baddeleyite-type hafnia, Sn(Hf)-Y(Hf) pair, charge 0, spin 1/2, about C1 symmetry, nucleus: Hf with 7 O at 2.03 to 2.20 Å, 2.2 Å from the atom with the most spin; DD-PBE0 on HSE06 geometries; site spin magnetisation (Voronoi-cell integration): -0.006 electrons